DFT results

crystal	case	theory	remark	result
clean W(110) surface	reaction Mo(PhEt)2 → C16H19Mo* + H* (by C-H scission; Mo(PhEt)2 = bis(ethylbenzene)molybdenum), 1.13 nm² cell	RPBE//r2SCAN+rVV10	r2SCAN+rVV10 missed its lab check on barriers; a structure isn't fully relaxed; crowded by its periodic images	ETS − E(separated reactants) 0.04 eV
a-InGaZnO4 cooled at a rate of 3 × 10¹² K/s	O atom (bonded to 1 Ga and 3 Zn; 3.75 Å from the defect) at an O vacancy (charge +2; the missing O was bonded to 1 In, 1 Ga and 2 Zn; nearest metals Zn at 2.1 Å, In at 2.2 Å, Zn at 2.3 Å, Ga at 2.6 Å and Ga at 3.6 Å)	r²SCAN	such values missed their lab check; a learned potential made the glass; includes a lasting rearrangement of the glass	¹⁷O QCC (C_Q) 2.04 MHz; quadrupolar asymmetry 0.73
methylated amorphous SiO2 (a model of SiOCH), with 2.8 Si-CH3 and 1.4 OH per nm²	reaction OH* + BuNH2 → C4H10N* + H2O (BuNH2 = butylamine), 1.45 nm² cell	HSE06-D3(BJ)//r2SCAN+rVV10	not checked against measurements; one patch of a glass that a learned potential made; the slab may have a lower form	final-state energy with products adsorbed, relative to reactants at infinite separation -0.33 eV; ΔE, separated reactants → separated products 0.08 eV; energy of desorption of the volatile product 0.41 eV
amorphous In-Zn oxide (In:Zn = 1:3)	Zn atom (bonded to 4 O; 3.24 Å from the defect) at an O vacancy (charge 0; the missing O was bonded to 2 In and 2 Zn; nearest metals In at 1.4 Å, Zn at 2.1 Å, In at 2.7 Å, Zn at 3.2 Å and Zn at 3.3 Å)	LAK on r2SCAN geometries	such values missed their lab check; a learned potential made the glass; includes a lasting rearrangement of the glass	zinc-67 quadrupolar coupling C_Q 15.4 MHz